* β-Ga2O3 (C2/m), O_i-O_i pair, charge +1, spin 1/2, about C1 symmetry, nucleus: O with 1 O at 1.31 Å and 1 Ga at 2.02 Å, part of the defect and with the most spin: DD-PBE0 on HSE06 geometries (remark: this charge is never the stable one) ¹⁷O isotropic hyperfine coupling constant -48.8 MHz, anisotropic part b of the ¹⁷O hyperfine interaction (A∥ = a_iso + 2b) -95.9 MHz, oxygen-17 quadrupole coupling constant (QCC) 15.2 MHz, Voronoi spin population of the atom 0.533 electrons
* O on Cl's site in free-standing monolayer BiOCl: r²SCAN+rVV10 stable charge state at midgap Fermi level -1 e